| Formula | Symmetry | Method | Remark | ΔH_mix relative to CoCu (P63/mmc) and PtCu (P63/mmc) [meV atom⁻¹] |
|---|---|---|---|---|
| CoPt2Cu3 | #63 | HSE06 | doubtful | -39.47 |